Relaxed structures from a DFT study of interstitial H near the interface of Al2O3 on Ge(001)

They can include metastable forms and reference structures, such as a clean host or a free molecule. Learned potentials proposed many of the starting structures, and made any amorphous part.

A periodic cell (Al52Ge96H5O90, charge +1), relaxed in r2SCAN:
243
Lattice="11.3521 0 0 0 11.3521 0 0.9681 0.4424 29.8057" pbc="T T T"
O 8.515 8.781 0.073
Ge 5.025 10.642 0.425
Ge 2.072 1.968 0.516
Ge 4.41 4.241 0.469
Ge 10.593 4.891 0.748
Ge 7.524 1.442 0.839
Ge 1.085 6.538 0.816
Ge 7.461 7.473 0.837
Ge 9.89 9.721 0.862
Ge 3.362 0.356 1.913
Ge 0.298 3.036 1.911
Ge 5.986 2.982 1.964
Ge 3.092 5.745 1.955
Ge 5.837 8.84 1.971
Ge 8.852 5.882 2.11
Ge 0.263 8.487 2.056
Ge 8.807 11.376 2.263
Ge 1.766 10.139 3.224
Ge 4.473 7.278 3.326
Ge 10.302 1.569 3.409
Ge 7.355 4.449 3.401
Ge 4.65 1.615 3.526
Ge 1.768 4.307 3.461
Ge 10.204 7.257 3.62
Ge 7.329 9.99 3.581
Ge 0.378 0.145 4.792
Ge 8.811 2.989 4.796
Ge 5.937 5.885 4.794
Ge 3.089 8.694 4.766
Ge 5.99 0.142 4.934
Ge 3.164 2.958 4.918
Ge 0.326 5.757 4.865
Ge 8.78 8.642 4.996
Ge 1.708 7.248 6.242
Ge 1.747 1.525 6.303
Ge 7.431 1.575 6.29
Ge 4.564 4.443 6.26
Ge 10.234 4.368 6.261
Ge 7.353 7.202 6.329
Ge 4.525 10.055 6.254
Ge 10.262 10.113 6.261
Ge 8.851 0.158 7.704
Ge 0.293 2.956 7.683
Ge 5.981 3.002 7.67
Ge 3.136 5.84 7.676
Ge 8.813 5.772 7.685
Ge 0.281 8.646 7.67
Ge 5.942 8.658 7.694
Ge 3.15 11.453 7.705
Ge 4.578 1.546 9.097
Ge 10.251 1.562 9.133
Ge 1.717 4.393 9.097
Ge 7.408 4.373 9.108
Ge 4.543 7.24 9.107
Ge 10.217 7.21 9.104
Ge 1.71 10.046 9.084
Ge 7.396 10.07 9.099
Ge 6.015 0.158 10.54
Ge 3.118 2.931 10.51
Ge 8.798 2.949 10.533
Ge 5.997 5.826 10.476
Ge 11.651 5.804 10.537
Ge 3.102 8.637 10.501
Ge 8.785 8.617 10.522
Ge 11.686 11.479 10.5
Ge 4.586 4.379 11.83
Ge 10.22 4.354 11.933
Ge 4.515 10.076 11.867
Ge 10.243 10.071 11.859
Ge 1.716 1.505 11.992
Ge 7.438 1.549 12.022
Ge 7.356 7.205 11.977
Ge 1.705 7.257 11.967
Ge 3.182 5.761 13.24
Ge 5.957 3.034 13.337
Ge 5.872 8.676 13.307
Ge 11.624 8.737 13.349
Ge 11.56 2.87 13.383
Ge 8.803 5.745 13.361
Ge 3.176 11.431 13.405
Ge 8.92 11.421 13.374
Ge 1.762 4.311 14.593
Ge 4.507 7.171 14.732
Ge 10.187 7.288 14.688
Ge 7.327 10.085 14.664
Ge 4.683 1.491 14.762
Ge 7.479 4.25 14.857
Ge 1.694 10.089 14.895
Ge 10.276 1.439 14.998
Ge 11.758 5.868 15.841
Ge 6.53 0.577 16.031
Ge 3.011 2.748 16.021
Ge 6.287 6.027 15.988
Ge 8.555 8.546 16.045
Ge 8.327 2.332 16.192
Ge 2.806 8.302 16.153
Ge 0.634 0.339 16.548
O 7.495 7.182 16.698
O 1.501 7.034 16.831
H 11.054 5.158 17.01
O 1.732 1.849 17.055
O 9.103 9.472 17.392
H 6.084 0.318 17.467
O 6.194 3.295 17.508
O 3.392 3.617 17.54
O 3.56 9.117 17.465
O 5.636 5.929 17.677
O 8.732 2.454 17.937
O 11.672 10.973 18.08
Al 4.969 4.298 18.186
O 6.452 9.128 18.154
Al 6.569 7.343 18.543
Al 1.808 3.154 18.558
Al 0.999 6.742 18.609
Al 4.768 9.171 18.68
O 1.729 5.104 18.835
Al 6.999 2.485 18.889
O 11.412 3.063 18.968
Al 8.336 9.337 18.992
O 5.762 1.305 19.227
O 1.273 8.312 19.203
O 10.754 6.187 19.343
O 8.114 7.549 19.393
Al 11.686 9.756 19.392
Al 9.867 2.21 19.504
O 5.046 7.685 19.593
O 4.452 4.695 19.795
O 10.052 9.135 19.847
O 4.443 10.4 19.905
O 8.185 1.759 20.119
O 6.912 3.825 20.103
Al 11.167 4.556 20.067
O 7.664 10.593 20.052
O 2.511 2.989 20.198
Al 6.009 11.304 20.203
Al 2.755 4.885 20.338
Al 9.772 7.406 20.331
O 10.301 0.673 20.554
O 9.727 3.711 20.644
O 1.365 10.679 20.686
O 2.987 6.52 21.11
Al 3.099 10.474 21.077
Al 5.644 4.418 21.171
Al 8.568 0.319 21.258
Al 8.158 3.195 21.338
O 1.071 4.913 21.291
Al 4.536 7.501 21.286
Al 11.644 0.427 21.64
O 5.648 6.117 21.704
O 11.176 7.332 21.738
O 8.764 6.971 21.828
Al 2.711 2.404 21.875
Al 1.407 6.554 21.941
O 3.423 0.656 22.024
O 3.509 8.989 22.004
O 6.198 11.48 21.986
O 4.498 3.36 22.072
O 6.227 8.491 22.14
O 0.965 1.891 22.319
Al 7.066 6.954 22.31
O 8.575 1.739 22.423
O 7.263 4.229 22.485
O 8.496 10.366 22.651
Al 4.875 0.591 23.068
Al 10.027 7.093 23.061
Al 6.747 9.892 23.075
O 11.264 10.898 23.149
O 2.542 3.249 23.532
O 1.73 6.639 23.609
Al 4.266 3.492 23.826
Al 3.84 9.071 23.76
Al 9.743 10.258 23.942
O 5.093 10.382 23.904
Al 0.862 2.676 24.033
O 7.389 6.458 23.998
Al 8.804 1.857 24.103
Al 7.121 4.612 24.173
O 9.994 8.463 24.175
O 4.839 1.856 24.291
O 10.256 2.86 24.348
O 10.351 5.783 24.251
O 4.422 7.61 24.406
O 5.303 4.773 24.581
O 2.56 10.011 24.639
Al 1.03 10.921 24.554
O 7.402 2.712 24.742
Al 12.096 5.918 24.744
O 7.144 9.151 24.836
O 8.996 11.636 24.938
O 1.272 1.239 25.082
O 12.117 4.221 25.212
Al 9.951 4.341 25.364
Al 7.643 7.506 25.387
Al 4.896 6.36 25.457
O 11.183 10.094 25.578
O 8.164 4.707 25.747
Al 10.708 8.275 25.942
Al 5.155 1.48 26.026
O 11.995 6.984 26.155
O 6.558 11.734 26.177
Al 6.381 9.972 26.258
O 3.716 0.568 26.42
Al 7.217 3.311 26.411
O 9.044 7.658 26.428
Al 3.228 10.129 26.36
O 6.337 6.914 26.486
O 2.739 3.093 26.622
Al 8.368 11.633 26.643
O 3.766 5.875 26.732
Al 2.138 1.426 26.761
O 5.56 2.999 26.851
Al 0.912 3.792 26.972
O 10.386 3.869 27.036
O 2.747 8.495 26.968
O 4.861 9.604 26.985
O 1.692 10.966 27.228
Al 2.136 6.819 27.272
O 7.913 9.98 27.311
O 8.177 2.125 27.378
Al 11.253 10.614 27.41
O 9.967 0.482 27.454
O 12.005 2.145 27.618
Al 3.478 4.322 27.589
O 10.701 8.956 27.657
O 1.758 5.067 27.848
Al 10.229 2.244 27.907
Al 8.978 8.681 27.957
H 7.695 1.866 28.205
Al 6.394 6.835 28.29
Al 3.866 8.605 28.446
O 6.269 5.18 28.858
O 7.996 7.478 28.909
H 5.559 10.613 28.865
O 2.699 1.332 28.988
O 2.544 7.304 28.974
Al 2.123 11.042 29.002
O 5.238 7.785 29.089
H 10.982 5.074 29.177
O 11.728 10.876 29.285
O 3.964 3.778 29.356
O 3.263 9.901 29.472
O 9.692 2.538 29.557
O 7.315 0.891 29.68

A periodic cell (Al52Ge96H5O90, charge +1), relaxed in r2SCAN:
243
Lattice="11.3521 0 0 0 11.3521 0 0.9681 0.4424 29.8057" pbc="T T T"
O 8.57 8.761 0.137
Ge 2.177 1.946 0.535
Ge 4.558 4.218 0.515
Ge 5.108 10.546 0.468
Ge 7.554 1.415 0.7
Ge 10.658 4.857 0.799
Ge 1.066 6.571 0.883
Ge 9.95 9.72 0.914
Ge 7.624 7.473 1.036
Ge 3.42 0.285 1.912
Ge 3.148 5.757 1.892
Ge 6.094 2.932 1.97
Ge 0.414 3.037 1.951
Ge 5.918 8.815 2.062
Ge 8.85 0.077 2.216
Ge 8.968 5.832 2.231
Ge 0.283 8.485 2.173
Ge 4.519 7.246 3.348
Ge 1.817 10.13 3.273
Ge 10.364 1.565 3.409
Ge 7.408 4.409 3.445
Ge 4.689 1.602 3.511
Ge 1.848 4.35 3.474
Ge 7.414 10.039 3.6
Ge 10.258 7.254 3.734
Ge 0.421 0.147 4.815
Ge 8.88 2.974 4.825
Ge 5.978 5.858 4.818
Ge 3.143 8.678 4.792
Ge 6.034 0.157 4.944
Ge 3.223 2.965 4.917
Ge 0.401 5.758 4.923
Ge 8.812 8.667 5.043
Ge 1.789 1.542 6.306
Ge 7.478 1.574 6.309
Ge 4.612 4.429 6.289
Ge 10.282 4.37 6.287
Ge 7.378 7.209 6.345
Ge 1.768 7.254 6.287
Ge 4.573 10.06 6.264
Ge 10.312 10.121 6.295
Ge 8.889 0.162 7.726
Ge 0.332 2.958 7.702
Ge 6.03 2.997 7.696
Ge 3.186 5.834 7.701
Ge 8.853 5.788 7.697
Ge 0.328 8.652 7.7
Ge 5.973 8.663 7.714
Ge 3.189 11.464 7.707
Ge 4.607 1.552 9.114
Ge 10.283 1.572 9.149
Ge 1.747 4.401 9.11
Ge 7.453 4.383 9.12
Ge 4.575 7.248 9.126
Ge 10.248 7.227 9.127
Ge 1.748 10.065 9.1
Ge 7.426 10.079 9.112
Ge 3.13 2.934 10.52
Ge 6.027 5.827 10.478
Ge 11.681 5.813 10.549
Ge 3.13 8.646 10.512
Ge 8.816 8.645 10.542
Ge 0.359 11.491 10.511
Ge 6.043 0.165 10.553
Ge 8.84 2.966 10.552
Ge 4.593 4.394 11.822
Ge 4.539 10.083 11.877
Ge 10.257 10.115 11.886
Ge 1.717 1.522 12.01
Ge 7.465 1.563 12.024
Ge 10.28 4.35 11.958
Ge 7.378 7.214 11.965
Ge 1.722 7.274 11.977
Ge 3.197 5.776 13.247
Ge 5.954 3.037 13.309
Ge 8.851 5.778 13.328
Ge 5.89 8.669 13.302
Ge 11.639 8.763 13.351
Ge 3.162 11.428 13.394
Ge 8.976 11.511 13.415
Ge 11.574 2.86 13.454
Ge 1.82 4.311 14.624
Ge 7.377 10.088 14.596
Ge 4.667 1.487 14.725
Ge 4.482 7.213 14.744
Ge 10.208 7.305 14.686
Ge 7.461 4.329 14.77
Ge 1.649 10.154 14.909
Ge 10.134 1.63 15.142
Ge 11.775 5.87 15.818
Ge 6.467 0.488 15.971
Ge 6.261 6.06 15.971
Ge 8.566 8.569 16.024
Ge 3.11 2.783 16.083
Ge 2.771 8.354 16.138
Ge 7.929 2.477 16.351
Ge 0.562 0.432 16.549
O 7.465 7.235 16.669
O 1.494 7.054 16.818
H 11.046 5.175 16.981
O 1.764 1.9 17.064
O 6.347 3.131 17.355
O 9.09 9.495 17.381
H 5.975 11.512 17.369
O 3.556 9.119 17.463
O 3.559 3.553 17.627
O 5.759 5.847 17.697
O 8.678 2.321 18.038
O 11.688 11 18.071
O 6.452 9.144 18.183
Al 5.221 4.222 18.362
Al 1.818 3.135 18.534
Al 6.582 7.338 18.522
Al 0.969 6.76 18.572
Al 4.76 9.161 18.674
O 1.648 5.08 18.797
O 11.387 3.047 18.943
Al 7.013 2.404 18.951
Al 8.315 9.364 18.975
O 5.731 1.281 19.215
O 1.242 8.325 19.188
O 10.727 6.21 19.317
O 8.11 7.569 19.386
Al 11.658 9.774 19.362
Al 9.845 2.214 19.494
O 5.039 7.663 19.564
O 6.591 3.953 19.709
O 4.334 4.77 19.798
O 10.027 9.163 19.834
O 4.416 10.376 19.913
Al 11.18 4.571 19.995
O 7.663 10.65 20.029
O 2.456 2.996 20.194
Al 5.977 11.283 20.195
O 8.072 1.875 20.32
Al 2.675 4.91 20.31
Al 9.756 7.429 20.311
O 10.227 0.691 20.525
O 9.744 3.729 20.64
O 1.308 10.686 20.684
Al 5.586 4.412 21.093
O 2.922 6.552 21.073
Al 3.043 10.443 21.058
Al 4.487 7.473 21.242
O 1.025 4.948 21.27
Al 8.516 11.664 21.307
Al 11.574 0.436 21.629
Al 8.383 3.116 21.56
O 5.616 6.1 21.693
O 11.137 7.381 21.721
Al 2.664 2.364 21.831
O 8.741 6.963 21.803
Al 1.36 6.594 21.916
O 3.376 0.628 21.992
O 4.549 3.255 22
O 3.463 8.964 21.989
O 6.194 11.486 21.978
O 6.194 8.489 22.126
O 0.913 1.895 22.307
O 7.256 4.193 22.333
Al 7.04 6.962 22.257
O 8.779 1.67 22.548
O 8.437 10.358 22.652
Al 4.83 0.554 23.02
Al 9.997 7.105 23.041
Al 6.699 9.874 23.091
O 11.208 10.898 23.143
O 2.557 3.226 23.466
O 1.688 6.697 23.579
Al 4.28 3.418 23.725
Al 3.773 9.023 23.749
O 7.348 6.432 23.942
O 5.03 10.347 23.86
Al 9.68 10.279 23.937
Al 0.861 2.71 24.028
Al 7.116 4.563 24.073
O 10.336 5.79 24.218
O 9.869 8.476 24.161
O 4.819 1.799 24.265
Al 8.838 1.826 24.253
O 10.255 2.89 24.424
O 4.306 7.532 24.401
O 5.296 4.704 24.459
Al 0.989 10.928 24.542
O 7.331 2.719 24.604
O 2.52 10.008 24.629
Al 12.086 5.96 24.732
O 7.103 9.161 24.838
O 1.286 1.249 25.04
O 8.979 11.58 25.006
O 0.848 4.255 25.156
Al 4.934 6.262 25.329
Al 7.632 7.512 25.328
Al 9.941 4.401 25.388
O 11.156 10.099 25.581
O 8.13 4.695 25.665
Al 10.583 8.346 25.892
Al 5.173 1.37 25.959
O 11.848 7.123 26.045
O 6.569 11.702 26.216
Al 7.316 3.225 26.326
Al 6.401 9.937 26.329
Al 3.199 10.153 26.336
O 3.689 0.594 26.413
O 6.3 6.961 26.354
O 8.974 7.669 26.447
Al 2.094 1.48 26.728
O 2.8 3.141 26.7
O 5.601 2.925 26.819
Al 8.393 11.683 26.77
O 4.402 5.531 26.939
O 2.685 8.492 26.941
O 8.46 2.152 27.012
Al 0.996 3.951 26.968
O 10.449 4.077 27.043
O 4.816 9.602 26.955
O 1.679 10.997 27.224
Al 1.673 7.092 27.413
O 7.901 9.956 27.393
Al 11.257 10.588 27.448
O 11.972 2.251 27.485
Al 4.164 3.858 27.465
O 10.006 0.433 27.565
O 1.664 5.386 27.665
O 10.693 8.92 27.66
Al 10.168 2.33 27.766
Al 5.615 6.461 27.908
Al 8.975 8.653 27.997
Al 3.741 8.652 28.444
O 6.428 5.234 28.893
H 7.894 6.455 28.933
H 5.643 10.424 28.946
O 2.635 1.409 28.987
O 2.201 7.619 29.05
O 5.002 7.616 28.974
Al 2.139 11.101 28.995
O 8.217 7.367 29.084
H 11.044 5.064 29.224
O 4.224 3.635 29.344
O 11.785 10.802 29.312
O 3.334 10.014 29.45
O 9.669 2.615 29.452
O 7.366 0.756 29.682

A periodic cell (Al52Ge96H5O90, charge +1), relaxed in r2SCAN:
243
Lattice="11.3521 0 0 0 11.3521 0 0.9681 0.4424 29.8057" pbc="T T T"
O 8.523 8.768 0.081
Ge 4.979 10.554 0.427
Ge 2.076 1.97 0.527
Ge 4.397 4.261 0.479
Ge 7.373 1.39 0.827
Ge 10.634 4.927 0.78
Ge 1.109 6.584 0.824
Ge 7.466 7.462 0.83
Ge 9.896 9.701 0.862
Ge 3.351 0.331 1.905
Ge 0.33 3.059 1.936
Ge 5.937 2.999 1.982
Ge 3.095 5.764 1.971
Ge 5.833 8.808 1.979
Ge 8.857 5.889 2.119
Ge 0.253 8.495 2.093
Ge 8.836 0.071 2.195
Ge 1.763 10.144 3.24
Ge 10.307 1.594 3.408
Ge 7.364 4.444 3.404
Ge 4.481 7.275 3.353
Ge 4.628 1.594 3.531
Ge 1.781 4.333 3.483
Ge 7.34 10.027 3.533
Ge 10.202 7.255 3.643
Ge 0.371 0.154 4.795
Ge 8.813 2.996 4.808
Ge 5.942 5.879 4.804
Ge 3.092 8.702 4.779
Ge 5.999 0.145 4.927
Ge 3.168 2.966 4.928
Ge 0.329 5.768 4.888
Ge 8.778 8.677 4.978
Ge 1.739 1.54 6.306
Ge 7.428 1.582 6.292
Ge 4.572 4.445 6.274
Ge 10.231 4.383 6.274
Ge 7.356 7.228 6.317
Ge 1.709 7.264 6.256
Ge 4.53 10.069 6.257
Ge 10.26 10.128 6.267
Ge 3.151 0.12 7.706
Ge 8.85 0.174 7.708
Ge 0.289 2.971 7.69
Ge 5.987 3.009 7.685
Ge 8.816 5.806 7.687
Ge 3.14 5.851 7.68
Ge 0.283 8.665 7.681
Ge 5.944 8.672 7.696
Ge 4.572 1.563 9.11
Ge 10.248 1.579 9.139
Ge 1.714 4.412 9.098
Ge 7.419 4.394 9.109
Ge 10.217 7.238 9.12
Ge 4.543 7.256 9.109
Ge 1.711 10.069 9.092
Ge 7.394 10.09 9.101
Ge 6.015 0.176 10.547
Ge 3.1 2.949 10.515
Ge 8.813 2.978 10.544
Ge 5.996 5.838 10.469
Ge 11.657 5.826 10.544
Ge 3.105 8.655 10.504
Ge 8.79 8.659 10.536
Ge 11.682 11.502 10.506
Ge 4.569 4.405 11.821
Ge 4.517 10.091 11.874
Ge 10.235 10.124 11.887
Ge 1.695 1.532 12.007
Ge 7.444 1.574 12.02
Ge 10.26 4.359 11.954
Ge 7.356 7.225 11.959
Ge 1.705 7.282 11.975
Ge 5.939 3.051 13.308
Ge 3.181 5.787 13.253
Ge 8.833 5.79 13.325
Ge 5.874 8.68 13.304
Ge 11.628 8.775 13.352
Ge 3.147 11.441 13.393
Ge 8.957 11.523 13.417
Ge 11.56 2.874 13.457
Ge 1.81 4.321 14.636
Ge 7.362 10.097 14.603
Ge 4.659 1.499 14.724
Ge 10.2 7.313 14.684
Ge 7.455 4.333 14.771
Ge 4.477 7.217 14.751
Ge 1.645 10.162 14.915
Ge 10.131 1.635 15.149
Ge 11.77 5.885 15.827
Ge 6.457 0.5 15.979
Ge 6.263 6.066 15.982
Ge 8.564 8.582 16.026
Ge 3.114 2.796 16.096
Ge 2.777 8.366 16.15
Ge 7.934 2.484 16.365
Ge 0.572 0.444 16.562
O 7.47 7.244 16.669
O 1.499 7.063 16.823
H 11.044 5.194 16.995
O 1.775 1.91 17.078
O 6.375 3.139 17.37
O 9.108 9.504 17.378
H 5.953 11.533 17.375
O 3.583 9.132 17.462
O 3.583 3.552 17.64
O 5.779 5.85 17.711
O 8.706 2.329 18.047
O 11.714 11.003 18.08
O 6.48 9.155 18.191
Al 5.248 4.225 18.386
Al 6.604 7.348 18.535
Al 1.845 3.142 18.562
Al 0.996 6.76 18.585
Al 4.786 9.176 18.68
O 1.684 5.085 18.808
Al 7.047 2.408 18.968
O 11.415 3.054 18.969
Al 8.348 9.369 18.982
O 5.772 1.277 19.221
O 1.276 8.326 19.192
O 10.754 6.209 19.328
O 8.14 7.574 19.387
Al 11.698 9.778 19.375
Al 9.871 2.218 19.517
O 5.061 7.675 19.567
O 6.612 3.949 19.73
O 4.366 4.772 19.82
O 10.063 9.164 19.834
O 4.455 10.39 19.923
Al 11.204 4.577 20.021
O 7.703 10.65 20.044
O 2.491 3.003 20.219
Al 6.019 11.289 20.215
O 8.109 1.877 20.331
Al 2.708 4.919 20.327
Al 9.785 7.433 20.32
O 10.267 0.692 20.541
O 9.767 3.736 20.666
O 1.358 10.694 20.692
Al 5.618 4.421 21.126
O 2.956 6.567 21.08
Al 3.094 10.469 21.08
O 1.059 4.957 21.283
Al 4.525 7.489 21.252
Al 8.557 11.66 21.328
Al 11.619 0.436 21.643
Al 8.399 3.12 21.579
O 5.65 6.118 21.699
O 11.172 7.377 21.723
O 8.776 6.97 21.814
Al 2.722 2.387 21.867
Al 1.399 6.606 21.924
O 3.44 0.646 22.02
O 3.513 8.984 22
O 6.252 11.509 21.995
O 4.559 3.296 22.059
O 6.241 8.506 22.111
O 0.961 1.891 22.324
O 7.261 4.202 22.338
Al 7.072 6.972 22.276
O 8.818 1.671 22.555
O 8.499 10.338 22.669
Al 10.038 7.098 23.049
Al 4.897 0.591 23.063
Al 6.757 9.87 23.096
O 11.265 10.882 23.151
O 2.57 3.248 23.504
O 1.729 6.69 23.59
Al 4.294 3.457 23.805
Al 3.855 9.055 23.752
O 5.109 10.371 23.882
Al 0.896 2.677 24.04
O 7.396 6.428 23.951
Al 9.751 10.239 23.957
Al 7.115 4.576 24.09
O 10.382 5.778 24.229
O 10.005 8.449 24.18
O 4.824 1.825 24.313
Al 8.857 1.818 24.261
O 4.44 7.597 24.403
O 10.291 2.864 24.454
O 5.31 4.761 24.53
Al 1.046 10.896 24.546
O 7.37 2.742 24.573
O 2.585 10.002 24.636
Al 12.131 5.917 24.721
O 7.146 9.11 24.832
O 9.029 11.56 24.998
O 1.318 1.218 25.05
O 0.844 4.229 25.196
Al 9.948 4.39 25.386
Al 4.909 6.33 25.437
Al 7.65 7.459 25.365
O 11.226 10.06 25.594
O 8.167 4.692 25.675
Al 10.724 8.248 25.937
Al 5.174 1.461 26.047
O 12.019 6.964 26.147
O 6.574 11.717 26.179
Al 7.295 3.226 26.316
Al 6.413 9.957 26.258
O 9.051 7.625 26.411
Al 3.247 10.126 26.355
O 3.729 0.562 26.453
O 6.353 6.869 26.472
Al 2.135 1.417 26.735
O 2.757 3.082 26.66
O 3.779 5.866 26.724
Al 8.378 11.653 26.723
O 5.651 2.97 26.826
O 8.488 2.125 26.938
Al 0.93 3.822 26.962
O 2.758 8.495 26.966
O 4.881 9.586 26.97
O 10.439 4.013 27.07
O 1.706 10.961 27.231
Al 2.149 6.822 27.271
O 7.912 9.95 27.325
Al 11.279 10.555 27.434
O 11.946 2.14 27.483
Al 10.164 2.219 27.637
Al 3.476 4.333 27.607
O 9.983 11.734 27.588
O 10.715 8.896 27.662
O 1.78 5.073 27.873
Al 8.984 8.655 27.938
Al 6.413 6.812 28.276
Al 3.899 8.605 28.425
H 5.563 10.554 28.847
O 6.309 5.175 28.901
O 8.018 7.451 28.904
O 2.615 1.361 29.007
O 2.559 7.318 28.976
Al 2.155 11.035 28.997
O 5.256 7.764 29.07
H 11.032 5.093 29.201
O 11.782 10.793 29.3
O 9.526 2.662 29.391
H 9.389 3.62 29.374
O 3.977 3.778 29.361
O 3.317 9.911 29.459
O 7.306 0.754 29.705
